Computed values

| Compound | Symmetry | Case | Theory | Result |
|---|---|---|---|---|
| MoTa$_{12}$Bi$_3$O$_{36}$ | P1, triclinic | - | HSE06 | calculated band-gap energy 3.05 eV |
| tetragonal PrNi2Ge2 | I4/mmm | (116) surface plane, no spin | r2SCAN | γ$_{surf}$ 1.32 J m-2 |